Relaxed structures from a DFT study of gaseous MnCp(CO)(NCMe); name: (acetonitrile)(carbonyl)(cyclopentadienyl)manganese

They can include metastable forms and fragments. An ion may have rearranged or come apart. Learned potentials proposed many of the starting structures.

The neutral form of MnCp(CO)(NCMe) (8 C, 8 H, 1 Mn, 1 N and 1 O atoms, triplet), relaxed in ωB97X-D3(BJ):
19
pbc="F F F"
Mn 0.07 0.738 0.026
C -1.87 0.759 -1.049
C -0.988 -0.143 -1.711
C 0.13 0.6 -2.186
C -0.027 1.947 -1.771
C -1.275 2.046 -1.061
H -2.817 0.494 -0.578
H -1.158 -1.21 -1.86
H 0.98 0.193 -2.736
H 0.649 2.774 -1.986
H -1.701 2.96 -0.649
C 0.786 1.943 1.131
O 1.222 2.793 1.79
C 1.111 -3.056 2.36
C 0.773 -1.85 1.607
N 0.515 -0.896 1.023
H 1.3 -2.801 3.413
H 0.284 -3.779 2.304
H 2.015 -3.513 1.934

The cation of MnCp(CO)(NCMe) (8 C, 8 H, 1 Mn, 1 N and 1 O atoms, charge +1, sextet), relaxed in ωB97X-D3(BJ):
19
pbc="F F F"
Mn 0.358 -0.092 -0.329
C -0.398 -2.067 -1.249
C -0.275 -2.257 0.158
C 1.1 -2.111 0.503
C 1.831 -1.86 -0.697
C 0.908 -1.835 -1.778
H -1.319 -2.144 -1.829
H -1.088 -2.487 0.847
H 1.526 -2.227 1.5
H 2.913 -1.743 -0.773
H 1.154 -1.695 -2.832
C 1.778 1.423 -1.597
O 2.504 1.972 -2.251
C -2.1 3.185 1.972
C -1.309 2.21 1.234
N -0.687 1.442 0.652
H -2.801 3.681 1.284
H -2.663 2.671 2.764
H -1.431 3.934 2.421

The anion of MnCp(CO)(NCMe) (8 C, 8 H, 1 Mn, 1 N and 1 O atoms, charge -1, quartet), relaxed in ωB97X-D3(BJ):
19
pbc="F F F"
Mn -0.089 -0.178 0.006
C 2.06 1.408 0.047
C 1.098 2.444 0.118
C 0.203 2.292 -0.968
C 0.622 1.171 -1.738
C 1.781 0.619 -1.105
H 2.872 1.234 0.758
H 1.003 3.173 0.927
H -0.668 2.92 -1.175
H 0.176 0.819 -2.67
H 2.367 -0.225 -1.473
C -0.82 0.222 1.685
O -1.332 0.355 2.734
C -1.824 -2.922 0.798
C -0.957 -1.955 0.056
N -0.349 -1.905 -1.007
H -1.952 -3.865 0.239
H -1.382 -3.138 1.784
H -2.811 -2.47 0.984

The neutral form of Mn(CO)(NCMe) (3 C, 3 H, 1 Mn, 1 N and 1 O atoms, quartet), relaxed in ωB97X-D3(BJ):
9
pbc="F F F"
Mn -1.195 -0.233 1.016
C -2.929 0.534 1.277
O -3.974 1.007 1.422
C 1.574 -0.008 -0.991
C 0.606 -0.411 0.065
N 0.492 -1.194 0.989
H 2.489 -0.6 -0.918
H 1.813 1.052 -0.885
H 1.123 -0.149 -1.974

The cation of Mn(CO)(NCMe) (3 C, 3 H, 1 Mn, 1 N and 1 O atoms, charge +1, quintet), relaxed in ωB97X-D3(BJ):
9
pbc="F F F"
Mn -2.037 0.608 0.519
C -3.859 1.149 0.992
O -4.909 1.46 1.264
C 2.262 -0.674 -0.581
C 0.91 -0.271 -0.237
N -0.157 0.047 0.035
H 2.572 -1.487 0.079
H 2.933 0.178 -0.452
H 2.287 -1.01 -1.619

The anion of Mn(CO)(NCMe) (3 C, 3 H, 1 Mn, 1 N and 1 O atoms, charge -1, quintet), relaxed in ωB97X-D3(BJ):
9
pbc="F F F"
Mn -0.736 -1.257 -0.368
C -1.426 -2.703 -1.355
O -1.845 -3.6 -1.999
C 0.941 1.621 0.5
C 0.129 0.353 0.384
N -0.508 -0.23 1.295
H 1.977 1.427 0.206
H 0.917 2.012 1.526
H 0.55 2.377 -0.189

The neutral form of MnCp(NCMe) (7 C, 8 H, 1 Mn and 1 N atoms, quintet), relaxed in ωB97X-D3(BJ):
17
pbc="F F F"
Mn -0.1 -0.262 0.583
C 2.021 0.711 0.369
C 1.201 1.222 -0.676
C 0.147 1.973 -0.082
C 0.311 1.92 1.329
C 1.466 1.133 1.609
H 2.919 0.105 0.242
H 1.365 1.084 -1.746
H -0.64 2.505 -0.617
H -0.329 2.403 2.069
H 1.868 0.916 2.599
C -1.851 -2.411 -1.384
C -1.216 -1.721 -0.223
N -1.143 -1.853 0.993
H -1.076 -2.719 -2.101
H -2.421 -3.293 -1.056
H -2.522 -1.714 -1.909

The cation of MnCp(NCMe) (7 C, 8 H, 1 Mn and 1 N atoms, charge +1, sextet), relaxed in ωB97X-D3(BJ):
17
pbc="F F F"
Mn 0.194 0.243 0.073
C 2.277 1.131 0.35
C 1.608 1.876 -0.665
C 0.472 2.504 -0.075
C 0.44 2.148 1.306
C 1.555 1.299 1.568
H 3.199 0.561 0.225
H 1.928 1.976 -1.704
H -0.229 3.169 -0.582
H -0.291 2.492 2.04
H 1.828 0.881 2.538
C -2.446 -3.438 -0.955
C -1.616 -2.287 -0.633
N -0.963 -1.379 -0.379
H -1.956 -4.029 -1.744
H -2.574 -4.056 -0.054
H -3.428 -3.091 -1.309

The anion of MnCp(NCMe) (7 C, 8 H, 1 Mn and 1 N atoms, charge -1, quartet), relaxed in ωB97X-D3(BJ):
17
pbc="F F F"
Mn -0.01 -0.244 0.105
C 2.299 0.486 -0.288
C 1.495 0.978 -1.348
C 0.555 1.892 -0.791
C 0.802 1.986 0.608
C 1.872 1.109 0.919
H 3.094 -0.256 -0.378
H 1.571 0.693 -2.398
H -0.206 2.444 -1.345
H 0.253 2.608 1.318
H 2.284 0.927 1.914
C -2.787 -2.15 0.165
C -1.399 -1.581 0.317
N -0.378 -2.05 0.845
H -3.055 -2.205 -0.903
H -2.868 -3.158 0.613
H -3.521 -1.48 0.645
